TaWO₅(ClO₂) [P1̄, no. 2] by r2SCAN → electronic dielectric constant 4.52
Th2SnTe [Fm-3m] by r2SCAN → E_f -0.84 eV per atom